When SrAl2Si2 in P-3m1 is calculated with DFT-r2SCAN, the formation enthalpy is -0.36 eV/atom.

When Nb2F13 (niobium fluoride) in P-1 is calculated with r²SCAN+rVV10, the formation enthalpy is -2.63 eV/atom.

We ran DFT-r2SCAN on Cr5Ge3B in P6_3/mcm and found that its formation enthalpy is 0.00 eV/atom.

We ran DFT-r2SCAN on Ti9InAl2 intermetallic in P4/mmm and found that its formation enthalpy is -0.23 eV/atom.

We ran r²SCAN+rVV10 on C16H8MnN10O4 in P2_1/c and found that its formation enthalpy is -0.03 eV/atom.

When CaLaPd2Zn2 intermetallic in P-3m1 is calculated with DFT-r2SCAN, the formation enthalpy is -0.65 eV/atom.

When Ta4W3Ir intermetallic in Pmmm is calculated with DFT-r2SCAN, the formation enthalpy is -0.27 eV/atom.

When Tb2Mg3Ni2 intermetallic in Cmmm is calculated with DFT-r2SCAN, the formation enthalpy is -0.27 eV/atom.

When MgSb6S8I4 in P-1 is calculated with r²SCAN+rVV10, the formation enthalpy is -0.50 eV/atom.

When Mg2VGa3 in Cmcm is calculated with DFT-r2SCAN, the formation enthalpy is -0.22 eV/atom.

When Rb4KZn3F12 in Im-3m is calculated with DFT-r2SCAN, the formation enthalpy is -2.72 eV/atom.

We ran DFT-r2SCAN on LaCoZn2Ga intermetallic in P4/mmm and found that its formation enthalpy is -0.30 eV/atom.

When Sc8PdGa2 intermetallic in C2/m is calculated with DFT-r2SCAN, the formation enthalpy is -0.40 eV/atom.

When Bi2CuF12 in P-1 is calculated with r²SCAN+U+rVV10, the formation enthalpy is -1.97 eV/atom.

When Mn5Fe4O12 (manganese iron oxide) in P-1 is calculated with r²SCAN+U, the formation enthalpy is -1.90 eV/atom.

We ran DFT-r2SCAN on Cs2SrCaF6 (cesium strontium calcium fluoride) in P4/mmm and found that its formation enthalpy is -3.70 eV/atom.

When C6H10O3 in C2/c is calculated with r²SCAN+rVV10, the formation enthalpy is -0.45 eV/atom.

When Eu3WO9B in P6_3 is calculated with DFT-r2SCAN, the formation enthalpy is -2.94 eV/atom.

When GaVS2 (gallium vanadium sulfide) in P-6m2 is calculated with DFT-r2SCAN, the formation enthalpy is -0.78 eV/atom.

We ran DFT-r2SCAN on La2Pd2Zn15 intermetallic in R-3m and found that its formation enthalpy is -0.38 eV/atom.

We ran r²SCAN+rVV10 on Cs2MnAlS4 (cesium manganese aluminum sulfide) in Fddd and found that its formation enthalpy is -1.34 eV/atom.

We ran DFT-r2SCAN on Sr2Ag3Zn5 in P-4m2 and found that its formation enthalpy is -0.20 eV/atom.

When TlAc4I5 in C2/m is calculated with r²SCAN+rVV10, the formation enthalpy is -1.32 eV/atom.

We ran DFT-r2SCAN on Rb5KAu6 intermetallic in Immm and found that its formation enthalpy is -0.30 eV/atom.